First-principles data

LuCoAl2 in Cmcm was studied in DFT (PBEsol), where its volume per atom equals 16.4 Å3/atom.
As1 Ba4 Te3 in Pm-3m, no. 221 (keeping the Ba4AsSe3 lattice) was studied in r2SCAN meta-GGA, where its DOS within ~0.2 eV of EF equals 0.551 states/eV per atom, its VRH shear modulus G equals 19.03 GPa, its Young's modulus E in the Hill approximation equals 51.30 GPa, its C11 equals 131.8 GPa, its C12 equals 18.39 GPa and its C44 equals 7.19 GPa.
intermetallic ZrNbCu2Sn4 in Cmm2, no. 35 (atomic ordering with P4mm symmetry) was studied in HSE06 hybrid DFT, where its DOS within ~0.4 eV of EF equals 0.253 states/eV per atom.
Within PET-OMAD-S (machine-learned potential), As1 Ga1 In5 P5 in P3m1, no. 156 is found to have a lowest ω_opt(Γ) (< 0 if imaginary) of 31.58 cm^-1.
Al4Si2SeS in P1 was studied in r2SCAN meta-GGA (remark: doubtful), where its me* equals 0.29 m₀.
Within r2SCAN+D3(BJ), Au1 H4 N1 Te4 W1 in I-4, no. 82 (keeping the AgH4WNTe4 lattice) is found to have a calculated energy band gap of 0.58 eV.
intermetallic Zr2Ru3Ni in R-3m, no. 166 was studied in r2SCAN+rVV10, where its DOS within ~0.2 eV of EF equals 1.052 states/eV per atom.
Within rigid-ion Morse (force field), brookite TiO2 in Pbca, no. 61 (sheared by +5.4% between the [001] and [100] axes) is found to have an energy relative to the unstrained structure of 11.40 meV atom⁻¹ and a shear stress component of 6.224 GPa.
Fe2Pd5Ni2Si in P4/mmm was studied in DFT (PBEsol), where its calculated energy band gap equals 0.00 eV.
Within r2SCAN meta-GGA, FeNbGe2 (iron niobium germanide) in Pmmn, no. 59 (parallel spin alignment) is found to have a calculated energy band gap of 0.00 eV.
Within DFT (PBEsol), intermetallic ZrCoNiZn in F222, no. 22 (+1.5% biaxial strain parallel to (110)) (remark: doubtful: it relaxed to a cell whose proportions differ from the given one's by over 8%) is found to have a DOS within ~0.2 eV of EF of 0.717 states/eV per atom, a mean carrier speed at the Fermi energy of 3.312 10⁵ m/s, an energy relative to the unstrained structure of 1.167 meV atom⁻¹ and a ⟨σ∥⟩ (tension positive) of 1.651 GPa.
Within r2SCAN meta-GGA, V5MnSi2 (vanadium manganese silicide) in P-4m2, no. 115 is found to have a DOS within ~0.2 eV of EF of 0.601 states/eV per atom.
Cd3Be2S5 in Imm2 was studied in r2SCAN meta-GGA, where its me* equals 0.24 m₀.
Within HSE06 hybrid DFT, Ba1 Ca1 Nb1 O6 Ta1 in F-43m, no. 216 (uniaxial strain ∥ [001]: +3%) is found to have a DOS within ~0.2 eV of EF of 0.226 states/eV per atom, an energy relative to the unstrained structure of 10.43 meV atom⁻¹ and a uniaxial tensile stress (negative in compression) of 8.188 GPa.
Within DFT-LDA, Pb3CdS4 in P4/mmm is found to have a formation energy per atom of -0.66 eV per atom.
HfFeNiSi2 (hafnium iron nickel silicide) in I-4m2, no. 119 was studied in DFT (PBEsol), where its lowest ω_opt(Γ) (< 0 if imaginary) equals 137.7 cm^-1.